Computed values

* β-Si3N4(0001) surface with 6.0 NH2 and 6.0 NH groups per nm², surface N atom (bonded to 2 H, and to S of the adsorbate; 1.5 Å above the adsorbate-free surface's top heavy atom) beside reacted atomic S (turned into H2NS (with NH2 from the slab, on Si)), coverage = 0.67/nm2: r2SCAN+rVV10 (remark: other products may be lower) interatomic distance between bonded N and H atoms 1.01 angstrom, N(surface)-S(adsorbate) bond distance 1.77 angstrom